First-principles data

Q: What does DFT-PBEsol give for a (11-20) slab of CaSnN2 (#166) (d_slab = 13.2 Å)?
A: The electron affinity is 3.42 eV.

Q: What does DFT-PBEsol give for a (001) slab of Sr2Pt2Al3 (#12) (d_slab = 12.9 Å)?
A: The surface energy is 1.14 J/m².

Q: What does DFT-PBEsol give for a (100) slab of TaVO5 (#85) (d_slab = 6.8 Å)?
A: The electron affinity is 5.08 eV.

Q: What does vdW-DF3-opt2 give for an In_As center in Cs2RbAsF6 (#225) (substituted fraction x = 1/4)?
A: The calculated largest eigenvalue gap in the neighborhood of the Fermi level is 3.862 eV and the calculated HOMO-LUMO energy gap ΔEHL is 3.862 eV.

Task: estimate the DFT-r2SCAN result for a (100) slab of Zr2WSi2 (#127) (d_slab = 13.3 Å).
Answer: DOS within ~0.2 eV of EF 0.645 states/eV per atom

Q: What does HSE12s give for Cu2HgGeSe2Te2 (#42)?
A: The DOS within ~0.4 eV of EF is 0.032 states/eV per atom.

Task: estimate the DFT-PBEsol result for AgAuCu12Ga2 (#44).
Answer: density 10.06 g/cm³, mean distance to the closest neighbouring atom 2.559 Å, unit-cell edge length a 5.213 Å, b-axis lattice constant 8.474 Å, lattice constant c 9.017 Å and average distance d_avg from Au to the 12 nearest atoms 2.618 Å

Task: estimate the N12 result for PtPdAg14 (Amm2).
Answer: DOS within ~0.4 eV of EF 0.308 states/eV per atom